first transition state for Si-N bond breaking in silicon nitride wet etching (cluster model Si(NH$_2$)F$_2$-NHSiH$_3$, aqueous, H2O attack assisted by NH$_3$), 3 further explicit waters, etchant at 1 mol/L, associative path; at this point: Si-O forms and H transfer
functional: ωB97M-V/SMD//B3LYP-D4
Si-N Wiberg bond order (bond to the leaving group): 0.81
IAO net charge q(Si) of the central atom: 1.94 e
intrinsic atomic orbital (IAO) charge of the departing nitrogen: -1.20 e
Wiberg bond index of the forming Si–O bond: 0.08

first transition state in the aqueous cleavage of the Si-N bond of SiF2-NH in the ring SiF2NH(SiH2NH)3 (a cluster model of silicon nitride) by OH⁻, 3 further explicit waters, etchant at 1 mol/L, associative path; at this point: Si-O forms
functional: ωB97M-V/SMD//B3LYP-D4
Si-N Wiberg bond order (bond to the leaving group): 0.79
IAO net charge q(Si) of the central atom: 1.92 e
intrinsic atomic orbital (IAO) charge of the departing nitrogen: -1.20 e
Wiberg bond index of the forming Si–O bond: 0.10

the fifth transition state in the aqueous cleavage of the Si-N bond of Si(NH2)2(OH)-NHSiH3 (a cluster model of silicon nitride) by OH⁻, 4 further explicit waters, etchant at 1 mol/L, associative path; at this point: H transfer
functional: ωB97M-V/SMD//B3LYP-D4
Si-N Wiberg bond order (bond to the leaving group): 0.34
IAO net charge q(Si) of the central atom: 1.74 e
intrinsic atomic orbital (IAO) charge of the departing nitrogen: -0.94 e

first TS in the Si-N bond-breaking reaction of HF$_2$⁻(aq) with the SiBN model cluster Si(NH$_2$)$_3$-NHBH$_2$, 3 further explicit waters, etchant at 1 mol/L, associative path; at this point: Si-F forms and H transfer
functional: ωB97M-V/SMD//B3LYP-D4
Si-N Wiberg bond order (bond to the leaving group): 0.61
IAO net charge q(Si) of the central atom: 1.73 e
intrinsic atomic orbital (IAO) charge of the departing nitrogen: -0.93 e
Wiberg bond index of the forming Si–F bond: 0.25

second saddle point on the hydrolysis pathway of the Si-N bond of Si(NH$_2$)$_3$-NH$_2$, a Si3N4 cluster model, in water, 1 further explicit water, in pure water, associative path; at this point: Si-N breaks
functional: ωB97M-V/SMD//B3LYP-D4
Si-N Wiberg bond order (bond to the leaving group): 0.15
IAO net charge q(Si) of the central atom: 1.77 e
intrinsic atomic orbital (IAO) charge of the departing nitrogen: -0.83 e

the second intermediate in the aqueous cleavage of the Si-N bond of SiF3-NHCH3 (a cluster model of SiCN) by OH⁻, 3 further explicit waters, etchant at 1 mol/L, associative path; at this point: adduct
functional: ωB97M-V/SMD//B3LYP-D4
Si-N Wiberg bond order (bond to the leaving group): 0.74
IAO net charge q(Si) of the central atom: 1.95 e
intrinsic atomic orbital (IAO) charge of the departing nitrogen: -0.86 e
new-bond Si–O Wiberg index: 0.67

TS2 for Si–N bond cleavage of Si(NH$_2$)(OH)$_2$–NH$_2$ by HF$_2$⁻/NH$_4$⁺ in water, a cluster model of Si₃N₄, 3 further explicit waters, etchant at 1 mol/L, its parts already together, associative path; at this point: Si-N breaks
functional: ωB97M-V/SMD//B3LYP-D4
Si-N Wiberg bond order (bond to the leaving group): 0.08
IAO net charge q(Si) of the central atom: 1.94 e
intrinsic atomic orbital (IAO) charge of the departing nitrogen: -0.86 e

the third transition state in the aqueous cleavage of the Si-N bond of Si(NH2)(OH)2-N(SiH3)2 (a cluster model of silicon nitride) by H2PO4⁻, 3 further explicit waters, etchant at 1 mol/L, associative path; at this point: Si-N breaks
functional: ωB97M-V/SMD//B3LYP-D4
Si-N Wiberg bond order (bond to the leaving group): 0.19
IAO net charge q(Si) of the central atom: 1.88 e
intrinsic atomic orbital (IAO) charge of the departing nitrogen: -1.15 e

the intermediate in the aqueous cleavage of the Si-N bond of Si(OSi(OH)3)(OH)2-NHSiH3 (a cluster model of nitride with silica on it) by HF with HCl, 3 further explicit waters, etchant at 1 mol/L, its parts already together, associative path; at this point: adduct
functional: ωB97M-V/SMD//B3LYP-D4
Si-N Wiberg bond order (bond to the leaving group): 0.42
IAO net charge q(Si) of the central atom: 1.91 e
intrinsic atomic orbital (IAO) charge of the departing nitrogen: -0.94 e
new-bond Si–F Wiberg index: 0.49

the third intermediate in the aqueous cleavage of the Si-N bond of SiF3-N(SiH3)2 (a cluster model of silicon nitride) by H3PO4, 2 further explicit waters, etchant at 1 mol/L, associative path; at this point: adduct
functional: ωB97M-V/SMD//B3LYP-D4
Si-N Wiberg bond order (bond to the leaving group): 0.46
IAO net charge q(Si) of the central atom: 2.00 e
intrinsic atomic orbital (IAO) charge of the departing nitrogen: -1.11 e
new-bond Si–O Wiberg index: 0.71